{"compound": "the aqueous cleavage of the Ge-O bond of GeH(GeH3)2-OH (a cluster model of germanium) by HF2⁻", "system": "3 further explicit waters, etchant at 1 mol/L, associative path", "method": "LC-ωPBE-D3(BJ)/SMD//B3LYP-D4", "remark": "this method missed its lab check", "Gibbs free energy of association of the separated reactants into the reactant complex at 25 °C [kJ mol⁻¹]": 22.4, "free energy of TS1 with respect to the isolated reactants at 25 °C (Ge–F formation with 2 H transfers) [kJ mol⁻¹]": 44.8, "free energy of intermediate 1 (adduct) at 25 °C with respect to the separated reactants [kJ mol⁻¹]": 41.3, "G_rel of the 2nd TS (2 H transfers, T = 25 °C, zero at isolated reactants) [kJ mol⁻¹]": 50.5, "ΔG(separated reactants → adduct Int2) at 25 °C [kJ mol⁻¹]": 27.8, "ΔGPC relative to isolated reactants (T = 25 °C) [kJ mol⁻¹]": 16.3}
{"compound": "gaseous AlBr2", "system": "name: aluminium dibromide", "method": "binary-encounter-Bethe (BEB) theory on Hartree-Fock orbitals with an ωB97M-V threshold", "remark": "not checked against measurements", "electron-impact ionization rate constant (Maxwellian EEDF, Te = 2 eV) [m³/s]": 4.8e-16, "electron-impact ionization rate constant (Maxwellian EEDF, Te = 3 eV) [m³/s]": 3.5e-15, "electron-impact ionization rate constant (Maxwellian EEDF, Te = 5 eV) [m³/s]": 2e-14, "electron-impact ionization rate constant (Maxwellian EEDF, Te = 10 eV) [m³/s]": 9.3e-14}
{"compound": "amorphous-phase InGaZnO4", "system": "O atom (bonded to 1 In, 1 Ga and 2 Zn; 3.19 Å from the defect) at an O vacancy holding one H (charge -1; as H on metal; the missing O was bonded to 2 In and 1 Zn; nearest metals In at 2.0 Å, In at 2.1 Å, Zn at 2.4 Å, Ga at 2.8 Å and Ga at 2.9 Å)", "method": "HSE06 on r2SCAN geometries", "remark": "such values missed their lab check; a learned potential made the glass; metals trap two of the electrons, and in HSE06 such forms are almost never as stable as charge +1", "electric quadrupole coupling constant C_Q of the O-17 nucleus [MHz]": -2.89}
{"compound": "Mo(110)-(2×1)-O (0.5 ML, threefold hollow sites)", "system": "inhibitor layer of (dimethylamino)trimethylsilane (bound by SiMe3(NMe2) → SiC3H9* + C2H6N*), 1.82 nm² supercell", "method": "rev-vdW-DF2//r2SCAN+rVV10", "remark": "r2SCAN+rVV10 missed its lab check on layers' densities and losses; sensitive to the site", "reaction energy per molecule for raising the grafting density from 0 to 0.6 nm⁻² [eV]": -1.95, "reaction energy per molecule for raising the grafting density from 0.6 to 1.1 nm⁻² [eV]": -1.90, "reaction energy per molecule for raising the grafting density from 1.1 to 1.7 nm⁻² [eV]": -0.37}
{"compound": "B31 nickel monosilicide", "system": "Mo_Ni", "method": "RPBE", "remark": "not checked against measurements", "lowest principal value of the force dipole tensor (positive when it dilates the crystal) [eV]": 4.1, "intermediate eigenvalue of the elastic dipole tensor (positive for lattice expansion) [eV]": 8.3, "P1 (elastic dipole principal values ordered P1 ≥ P2 ≥ P3, positive for dilatation of the crystal) [eV]": 10.7}
{"compound": "F interstitial in amorphous In-Ga-Zn-O (In:Ga:Zn = 1:4:1)", "system": "site occupied as fluoride at defect charge -1, F shared by two In cations 2.19 and 2.21 Å away, electron chemical potential at the CBM, ½F2 reference state", "method": "HISS", "remark": "a learned potential made the glass; not checked against measurements; one site in one model", "E_f (q = -1) [eV]": -4.53}
{"compound": "V_O near the a-HfO2/a-In3GaZn2O8 interface", "system": "a-HfO2 side, 1.2 Å from interface 2, site with 3 Hf nearest neighbors", "method": "r2SCAN meta-GGA", "remark": "one site in one model; shallow levels aren't counted; the defect moves or rebonds away from this site; a lower structure may be missing", "stable defect charge from VBM to CBM of amorphous In3GaZn2O8 [e]": 2}
{"compound": "CBrI2⁻ + F dissociation channel of electron attachment to an isolated CFBrI2 molecule", "method": "B2GP-PLYP-D3(BJ)//ωB97X-D3(BJ)", "remark": "not checked against measurements", "reaction threshold energy from thermochemistry at 0 K [eV]": 1.85}
{"compound": "Ni adatom on Al-terminated D513 Ni2Al3(10-10)", "system": "most stable bulk-truncated termination", "method": "r2SCAN meta-GGA", "remark": "not checked against measurements; a lower form of the defect may exist; uses lower magnetic states in which it wasn't relaxed", "Vineyard attempt frequency along [010] [THz]": 67, "unstable-mode frequency at the saddle point, [010] hop (magnitude) [THz]": 1.3}
{"compound": "gaseous Mo(CO)2(PMe3)", "system": "name: dicarbonyl(trimethylphosphine)molybdenum", "method": "ωB97M-V//ωB97X-D3(BJ)", "Mo-centred 5s character of the orbital holding the additional electron in the structurally relaxed anion [%]": 52, "Mo-centred 4d character of the orbital holding the additional electron in the structurally relaxed anion [%]": 7, "C-centred 2s character of the orbital holding the additional electron in the structurally relaxed anion [%]": 6, "C-centred 2p character of the orbital holding the additional electron in the structurally relaxed anion [%]": 5, "share of the attached electron's orbital in the relaxed anion not accounted for by the isolated atoms' occupied shells [%]": 24, "RMS orbital radius of the additional electron in the relaxed negative ion [Å]": 2.6}
{"compound": "gas-phase ion-pair formation e⁻ + MoMe(CO)3 → MoMe(CO)2⁻ + CO⁺ + e⁻", "method": "ωB97M-V//ωB97X-D3(BJ)", "remark": "not checked against measurements; unsure, as CCSD(T) disagrees; a ground state's spin is unsure", "reaction threshold energy from thermochemistry at 0 K [eV]": 14.23}
{"compound": "single gas-phase pair of neutral Br and Hf atoms", "system": "minimum-energy electronic state among those found", "method": "scalar-relativistic r2SCAN", "E_HOMO at R = 0.8 Å [eV]": -3.60, "E_HOMO at R = 0.9 Å [eV]": -3.87, "E_HOMO at R = 1 Å [eV]": -3.96, "E_HOMO at R = 1.1 Å [eV]": -3.89, "E_HOMO at R = 1.2 Å [eV]": -3.97, "E_HOMO at R = 1.3 Å [eV]": -3.99}
{"compound": "iridium monosilicide (IrSi)", "space_group": "Pnma, #62", "system": "single Si self-diffusion hop by the vacancy mechanism, d = 2.71 Å, Δ(x, y, z) = (-0.36, -0.5, -0.13) in fractional coordinates", "method": "RPBE + a wind-force scattering model", "remark": "the same calculation in r2SCAN missed its lab check; the crystal distorts easily, so it may depend on the cell; may depend on the cell's size; its sign is often wrong in transition metals", "K (= Z*w·ρ, j ∥ jump direction, negative along the electron flow) [μΩ cm]": 321}
{"compound": "BuOH adsorbed on TiN(111), with a full layer of NH in the places of the next N", "system": "1.08 intact molecules per nm²", "method": "r2SCAN+rVV10", "remark": "not checked against measurements; an idealized termination", "Ead (negative values indicate attraction to the surface) [eV]": -0.65}
{"compound": "clean MgO(100)", "system": "C atom (bonded to 3 H and Si; one of 3 alike) of intact adsorbed SiMe3Cl, θ = 0.71 nm⁻²", "method": "HSE06 ΔSCF on r2SCAN+rVV10 geometries", "remark": "its lab check passed, but had no case like this; at best metastable, as a reacted form is lower", "binding energy Eb of the carbon 1s level with respect to the vacuum level of the surface without adsorbates (calibrated to one measured line) [eV]": 289.44}
{"compound": "a-In–Ga–Zn–O with cation ratio In:Ga:Zn = 1:1:4", "system": "O atom (bonded to 2 In and 1 Ga; 3.36 Å from the defect) at an O vacancy holding one H (charge -1; as H on metal; the missing O was bonded to 4 Zn; nearest metals Zn at 1.5 Å, Zn at 1.7 Å, In at 2.1 Å, Zn at 2.7 Å and Zn at 3.3 Å)", "method": "r2SCAN meta-GGA", "remark": "not checked against measurements; a learned potential made the glass; it may ionize in a larger cell; metals trap two of the electrons, and in HSE06 such forms are almost never as stable as charge +1; without the cell's charged background, about 0.2 eV higher per unit of positive charge; with the core hole its sign may differ", "initial-state O 1s core-level shift (CLS) from the mean O binding energy in the defect-free film [eV]": -0.32, "ΔEB(O 1s, initial state) with respect to the same site in the defect-free cell [eV]": 0.01}
{"compound": "a-In–Ga–Zn–O with cation ratio In:Ga:Zn = 2:1:1", "system": "Zn atom (bonded to 5 O at 2.01 to 2.15 Å), no defects, quench #1", "method": "HSE06 on r2SCAN geometries", "remark": "such values missed their lab check; a learned potential made the glass", "⁶⁷Zn NQCC (C_Q) [MHz]": -8.6}
{"compound": "Sc in place of Al paired with O in place of N at the 180° domain wall on (10-10) in wurtzite AlN", "system": "the zigzag inversion boundary IDB*, charge +1, defect at (0.333, 0.667, 0) and (0.333, 0.667, -0.5) of the non-polar parent's cell, one defect per 93 Å² of wall, wall moving held flat", "method": "r2SCAN on r2SCAN+rVV10 geometries", "remark": "not checked against measurements; uncorrected for its images' field, which can attract the wall", "Ea for the wall step through the defect, easier direction [eV]": 3.260, "harder-direction activation barrier for a domain-wall step across the defect [eV]": 3.448, "maximum cumulative energy rise as the domain wall passes the defect, easier direction [eV]": 3.448, "overall DW propagation barrier across the defect site (harder direction) [eV]": 3.453}
{"compound": "gaseous PO2Cl", "system": "name: chlorodioxophosphorus", "method": "B2GP-PLYP-D3(BJ)//ωB97X-D3(BJ)", "remark": "not checked against measurements", "first vertical ionization energy [eV]": 12.51, "IP_ad [eV]": 12.15, "electron affinity (vertical) [eV]": 0.58, "adiabatic electron affinity (AEA) [eV]": 2.13, "vertical detachment energy (VDE) of the anion [eV]": 3.41}
{"compound": "gas-phase dissociation BMe2(StBu)⁺ → BMe(StBu)⁺ + CH3", "method": "ωB97M-V//ωB97X-D3(BJ)", "remark": "not checked against measurements", "dissociation energy D_0 [eV]": 1.57}
{"compound": "the MnP-type NiSi(010) / one sheet of h-BN / MnP-type NiSi(010) junction", "system": "listed from the bottom up, matched at 3:16:3 surface cells, strained by up to 2%, each crystal's close-packed rows turned from the last one's by 10° then 10°, taking the sheet's zigzag rows", "method": "r2SCAN+rVV10", "remark": "an idealized interface; a layer is distorted or partly rebuilt; a lower structure may exist", "net Bader charge per unit area of the lower NiSi [e/nm²]": 0.1, "net Bader charge per area of the h-BN [e/nm²]": -0.1, "net Bader charge per unit area on the top NiSi [e/nm²]": 0.1}
{"compound": "aluminum nitride (AlN)", "system": "Sr_Al", "method": "r2SCAN meta-GGA", "nearest-neighbour Sr–N distance, charge state 0 [Å]": 2.27, "off-center distance of the Sr dopant, charge state 0 [Å]": 0.16, "nearest-neighbour Sr–N distance, charge state -1 [Å]": 2.30, "off-center distance of the Sr dopant, charge state -1 [Å]": 0.02}
{"compound": "the gas-phase dissociative electron attachment e⁻ + OiPr → Me2CO + H⁻", "system": "parent molecule: isopropoxyl radical", "method": "PBE0-D3(BJ)//ωB97X-D3(BJ)", "remark": "not checked against measurements", "reaction threshold energy from thermochemistry at 0 K [eV]": -0.05}
{"compound": "HF + GeH2F(SiH3) → GeHF2(SiH3) + H2 (in water)", "system": "solutes in molecular (undissociated) form, 1 M in pure water, implicit solvation only", "method": "DLPNO-CCSD(T)/CBS//B3LYP-D4 plus ωB97M-V/SMD solvation", "remark": "checked against only a few measurements; the continuum hydrates HF too weakly", "ΔG at 25 °C [kJ mol⁻¹]": -37.8}
{"compound": "single Mn adatom on the Cu(111) surface", "system": "unreacted on the surface", "method": "r2SCAN+rVV10", "remark": "this method missed its lab check", "adatom binding energy Eb, free-atom reference (positive = bound) [eV]": 2.71}
{"compound": "an O vacancy with added 2 H near the interface of HfO2 on Si(001)", "system": "0.3 Å into the amorphous HfO2 from interface 1, the upper (001) face of Si against HfO2", "method": "TASK", "remark": "one site in one model; one charge is only metastable; the passivant doesn't stay bonded at the defect; its depth differs with its charge; the same calculation in HSE06 missed its lab check", "ε(+4/+3) − E_VBM, Si [eV]": -0.18, "ε(+4/+2) − E_VBM, Si [eV]": -0.50, "ε(+3/+2) − E_VBM, Si [eV]": -0.83, "ε(+2/+1) − E_VBM, Si [eV]": 2.19}
{"compound": "OH-terminated α-cristobalite SiO2(101) (single silanols, 4.9 OH/nm²)", "system": "reaction BuSH → SBu* + H* (by S-H scission, opening one of the surface's Si-O bonds; BuSH = butanethiol), 1.63 nm² supercell", "method": "r2SCAN+rVV10", "dTS(H–O) of the bond formed in the reaction [Å]": 1.11, "dTS(S–Si) of the bond formed in the reaction [Å]": 2.39, "S–H separation at the saddle point for the bond that breaks [Å]": 1.74, "O–Si separation at the saddle point for the bond that breaks [Å]": 1.86, "lower limit of the transition-state imaginary frequency [cm^-1]": 287}
{"compound": "gas-phase dissociation GaCpCl2 → GaCl2 + Cp", "method": "ωB97M-V//ωB97X-D3(BJ)", "remark": "not checked against measurements", "BDE(0 K) [eV]": 2.58}
{"compound": "Ruddlesden-Popper form of Ba3Zr2O7", "system": "(001) film at 0% biaxial strain, space group Cmcm, the ideal Ruddlesden-Popper cell's axes a ≤ b", "method": "DFT (PBEsol)", "remark": "not checked against measurements; functionals give different space groups", "lattice parameter a [Å]": 4.182, "b [Å]": 4.182, "c [Å]": 21.642, "V_cell/Z [Å³]": 189.23, "average cation–anion–cation bond angle between linked octahedra [degrees]": 175.5}
{"compound": "elementary step Si2H6* + Cl* → SiH3SiH2* + HCl* on C49-phase TiSi2(021) with Si termination (axis order a < c < b)", "method": "RPBE//rev-vdW-DF2", "remark": "DFT didn't follow the whole path", "activation energy Ea (reference: reactants adsorbed separately) [eV]": 0.86}
{"compound": "wet-etch step in which aqueous F⁻ breaks the Si-C bond of the SiCN cluster model Si(NH2)3-CH2SiH3", "system": "associative pathway, 3 additional explicit waters, etchant concentration 1 mol/L", "method": "DLPNO-CCSD(T)/CBS//B3LYP-D4 plus ωB97M-V/SMD solvation", "remark": "this method missed its lab check", "maximum Gibbs energy rise from the reactants or any minimum to a later transition state at 25 °C [kJ mol⁻¹]": 148.9, "log10 of the Eyring rate constant per bond (s⁻¹) at 25 °C and 1 M etchant": -13.3}
{"compound": "a-In–Ga–Zn–O with cation ratio In:Ga:Zn = 2:1:2", "system": "Zn atom (neighbours O at 1.94, 1.99 and 2.05 Å; H at 1.59 Å; nearest metal Zn at 3.02 Å; 1.59 Å from the defect) at interstitial H (charge -1; as H on metal; nearest metals Zn at 1.6 Å, Zn at 1.7 Å, Ga at 2.8 Å, Zn at 3.3 Å and Ga at 3.3 Å)", "method": "LAK on r2SCAN geometries", "remark": "such values missed their lab check; a learned potential made the glass; usually not the lowest form at this charge", "⁶⁷Zn NQCC (C_Q) [MHz]": 19.3, "η (EFG)": 0.63}